Computed values

Task: estimate the HSE06 ΔSCF on r2SCAN geometries result for the vacancy-Sc pair (V_O–Sc_Mg) in B1 magnesium monoxide (charge +1, atom: Mg with 5 O at 2.06 to 2.14 Å, 2.1 Å from the defect) (remark: such values missed their lab check, which had only other elements; the frozen core may make Mg's shifts 10 to 20% too large).
Answer: Mg 2p core-level binding energy shift from the defect-free crystal 0.07 eV